r2SCAN-D4//ωB97X-D3(BJ) run on gas-phase dissociative electron attachment e⁻ + Ru(Me-amd)2(CO) → Ru(Me-amd)2⁻ + CO, Me-amd: N,N'-dimethylacetamidinato (remark: not checked against measurements; the double hybrid and the other functionals disagree) finished: thermochemical reaction threshold ΔE(0 K) = 1.80 eV
DFT (r2SCAN) run on H at the coincidence interface of Cu(111) with C-terminated 3C-SiC(-1-1-1), most stable site, one solute atom per 0.72 nm², matched at 13:9 surface cells, rotated by 13.9°, SiC strained by -1.4% and -1.4% (remark: an idealized interface, with no sites tried inside the SiC) finished: r_min(H–C) measured from the solute = 1.10 Å, atoms-in-molecules (AIM) charge of the H solute atom = 0.00 e, Voronoi volume VV of solute H = 11.3 Å³
ωB97M-V/SMD//B3LYP-D4 run on aqueous cleavage of the Si-O bond of Si(OH)2F-OSi(OH)3 (a cluster model of SiO2) by water (helped by acetic acid), 3 additional explicit water molecules, 1 M etchant, associative mechanism (remark: this method missed its lab check; the change with temperature is unreliable) finished: Gibbs free energy barrier at 80 °C (largest rise from the reactants or any preceding minimum) = 67.1 kJ/mol, log10 of the per-bond transition state theory rate in s⁻¹ at 80 °C in 1 M etchant = 2.9
DFT (r2SCAN) run on diamond-cubic Ge in Fd-3m, Ag on Ge's site, net spin 1 μB at charge 0 and 2 μB at charge -1 (remark: the spin is unsure; depends on the cell's size) finished: configuration coordinate displacement ΔQ for the 0/-1 transition = 1.93 amu^½ Å, max. atomic displacement, 0/-1 = 0.07 Å
LDA on r2SCAN+rVV10 geometries run on unsupported (111) nanosheet comprising 5 cationic layers of m-ZrO2 (P21/c), after adsorption of 6 H2O per 49 Å² on each of the two surfaces (remark: the same calculation in r2SCAN+rVV10 missed its lab check) finished: specific surface energy (mean of both faces, relative to the crystal and free H2O at 0 K) = -1.25 J/m2, E_ads per H2O on the clean slab (negative if exothermic) = -1.424 eV
r2SCAN+rVV10 run on wurtzite AlN with B on 4.17% of the cation sites, (0001) film at -1% biaxial strain, one quasi-random Al46B2N48 cell, single domain (remark: this method missed its lab check) finished: substrate-clamped piezoelectric constant d33,f in the out-of-plane direction = 3.03 pm/V
r2SCAN + transition-state theory with r2SCAN vibrations run on RhAl in Pm-3m, stoichiometric crystal (remark: this method missed its lab check on diffusion in compounds; a lower path may exist) finished: activation energy for net-transport (not tracer) diffusion of Al at 300 °C = 3.05 eV, log₁₀ of the Al diffusivity for net mass transport (not the tracer diffusivity) in cm²/s at 100 °C = -43.6, log₁₀ of the Al diffusivity for net mass transport (not the tracer diffusivity) in cm²/s at 300 °C = -29.2, log₁₀ of the Al diffusivity for net mass transport (not the tracer diffusivity) in cm²/s at 400 °C = -25.2, diffusion prefactor D0 for net transport of aluminum, not tracer = 0.004 cm²/s, activation volume for net-transport (non-tracer) diffusion of Al = 1.12 atomic volumes
r2SCAN-D4//ωB97X-D3(BJ) run on CoF + O⁻ channel of DEA to gaseous CoOF (remark: not checked against measurements; a ground state's spin is unsure) finished: thermochemical reaction threshold ΔE(0 K) = 3.52 eV